Calculated properties

Calculations on V_O in BaBi2O4 (space group #12) (lattice site 4i, frac. coords [0.34, 0, 0.58]) with DD-RSH-CAM (remark: further charges may be stable) yield an ε(+2/0) − E_v of 3.00 eV and an E_c − ε(+2/0) of 1.55 eV.
With r²SCAN, we obtain for the Cu3AsS4(110) surface (space group #215) (outermost layer CuAsS2, subsurface Cu2S2 and, on the other side, outermost layer Cu2S2, subsurface CuAsS2) an avg. surface energy γ_s of 0.33 J/m^2 and an isotropic part of the mean tensile surface stress of 0.6 N/m.
With HSE06, we obtain for N on Se's site in Zr3Sn2Se8 (space group C2/m) (site 4i at 0.11 0 0.4) an ε(0/-1) − E_v of 0.00 eV and an E_c − ε(0/-1) of 0.90 eV.
Calculations on P_As in ordered KMgAs0.5P0.5 (space group #99) (in the growth limit that most favours this defect) with r2SCAN+rVV10 with HSE06 band edges yield a defect formation energy ΔH_D,q (q = 0, E_F = E_V) of 0.02 eV.
Calculations on C_Mg in periclase (MgO) with HSE06 yield a ZPL position for electron capture by a center of charge +2 of 3.47 eV, a d_FC (electron capture, initial charge state +2) of 2.16 eV, a luminescence peak if a centre of charge +2 captures an electron radiatively of 1.31 eV and a PL band width W(300 K) for electron capture by the +2 state of 1.07 eV.
With r2SCAN with HSE06 band edges, we obtain for Ca on Sc's site in CaSc2O4 (space group Cmcm) (in the growth that favours it most) (remark: further charges may be stable) a defect formation energy E^f for a mid-gap Fermi level of 0.41 eV.
Calculations on C_Si in orthorhombic Ca2Si (in the growth limit that most favours this defect) with r2SCAN with HSE06 band edges yield a defect formation energy E^f for a mid-gap Fermi level of 1.70 eV.
Calculations on Y_Rb in RbYS2 (space group #166) with r2SCAN+rVV10 with HSE06 band edges (remark: further charges may be stable) yield a number of unpaired electrons (q = +2) of 0.00 and a number of unpaired electrons (q = +1) of 1.
With r²SCAN, we obtain for neutral V_Mg in BaMgF4 (space group #36) (μ_Mg at the Mg-rich limit) a ΔM_tot of 0.0 Bohr magnetons.
Calculations on the GaP3O9(011) surface (space group #14) (outermost layer a half layer of Ga2O6, subsurface P) with r²SCAN yield a surface energy of 0.75 J/m^2.
With HSE06, we obtain for the NaLiCO3(010) surface (space group #1) (outermost layer Li, subsurface Li and O, from the bulk band edges) a VBM depth below vacuum of 6.29 eV.
Calculations on Ni_Mg in Ag2MgSiS4 (space group #82) with HSE06 yield an ε(0/-1) − E_v of 1.93 eV and an E_c − ε(0/-1) of 1.00 eV.
Calculations on Al migration by the vacancy mechanism in Ir (space group Fm-3m) (fcc, on Ir's site, paired with a vacancy of Ir) with r²SCAN yield an energy barrier for three-dimensional migration of 2.38 eV, a highest transition-state energy among solute hops of 0.68 eV, an activation energy for diffusion of 4.03 eV, an E_f^vac of 1.58 eV and a solute–vacancy binding energy E_b (E_b > 0 for attraction) of -0.07 eV.
With r²SCAN, we obtain for the WO3(10-11) surface (space group #167) (outermost layer a half layer of O, subsurface O and W) a surface relaxation Δz of the outer O atoms (relative to the slab center, outward positive) of 0.51 Å.
With HSE06, we obtain for N_B in hexagonal Mg3BN3 an ε(+2/+1) − E_v of 0.50 eV, an E_c − ε(+2/+1) of 2.04 eV, an ε(+1/0) − E_v of 0.50 eV, an E_c − ε(+1/0) of 2.04 eV, an ε(0/-1) − E_v of 2.41 eV and an E_c − ε(0/-1) of 0.12 eV.
With r²SCAN, we obtain for the CuAl2-type FeSn2(110) surface (outermost layer a half layer of Sn, subsurface Sn) a direction-averaged surface stress (tensile positive) of 2.0 N/m.